DFT results

r2SCAN with spin–orbit coupling gives C (space group R-3m, #166) (remark: The undoped crystal's own electrons and holes change the coefficient by 10 μV/K or more up to 10²⁰ per cm³ at 300 K, up to 10²⁰ at 600 K and up to 10²⁰ at 900 K, and the second set's often at heavier doping and lower temperature too. Those values, of which some even have their sign reversed, hang on the overlap, and on giving electrons and holes the same relaxation time. r2SCAN can close a real gap. HSE06 gives these bands no gap) an intrinsic carrier density at 300 K of 3.2e+19 cm^-3, an intrinsic carrier density at 600 K of 5.6e+19 cm^-3 and an intrinsic carrier density at 900 K of 8.1e+19 cm^-3.